Calculated properties

| Crystal | System | Theory | Remark | Result |
|---|---|---|---|---|
| MgZnO2 (Pmc21) with Ge on 6.25% of the Zn sites (1.3×10²¹ cm⁻³) | ordered alloy, periodic array of neutral dopants, at the undoped r2SCAN lattice, lowest competing form, site symmetry 1 | r2SCAN meta-GGA | not checked against measurements | energy relative to the preferred form with site symmetry m 0.19 eV; average bond length around Ge 2.159 Å; shortest bond length around Ge 1.935 Å; largest distance from Ge to a nearest neighbor 2.809 Å; shift of Ge away from its nominal lattice site 0.11 Å |
| 4H-SiC (P63mc) doped with sulfur to 3.0×10²¹ cm⁻³ (6.25% of the silicon sites) | periodic array of neutral dopants, site beside 4 C (quasi-cubic), at the undoped r2SCAN lattice, second-lowest competing form, moved to the site beside 4 C (hexagonal), site symmetry 3m | r2SCAN meta-GGA | not checked against measurements | energy relative to the preferred form with site symmetry m 0.44 eV; average bond length around S 2.023 Å; shortest bond length around S 1.851 Å; largest distance from S to a nearest neighbor 2.541 Å; shift of S away from its nominal lattice site 0.55 Å |
| Cl-substituted 2H-WS2 (P63/mmc, 1% of S replaced, N_Cl = 3.7×10²⁰ cm⁻³) | bulk layered crystal, periodic array of neutral dopants, at the undoped r2SCAN+rVV10 lattice, a competing form, site symmetry 3m | r2SCAN+rVV10 | not checked against measurements | energy relative to the preferred form with site symmetry m 0.05 eV; average bond length around Cl 2.506 Å; shift of Cl away from its nominal lattice site 0.11 Å |
| nitrogen-doped Si3Ge (P-4m2) containing 2.5×10²⁰ cm⁻³ of substitutional N_Ge (2.08% of that sublattice) | ordered alloy, periodic array of neutral dopants, at the undoped r2SCAN lattice, a competing form, site symmetry -42m | r2SCAN meta-GGA | not checked against measurements | energy relative to the preferred form with site symmetry m 0.28 eV; average bond length around N 2.038 Å; shift of N away from its nominal lattice site 0.00 Å |
| InGaZnO4 (R3m) with P on 11.1% of the Zn sites (1.4×10²¹ cm⁻³) | crystal with Ga and Zn in separate layers, periodic array of neutral dopants, at the undoped r2SCAN lattice, lowest competing form, site symmetry m | r2SCAN meta-GGA | not checked against measurements | energy relative to the preferred form with site symmetry m 0.06 eV; average bond length around P 1.561 Å; shortest bond length around P 1.553 Å; largest distance from P to a nearest neighbor 1.583 Å; shift of P away from its nominal lattice site 0.23 Å |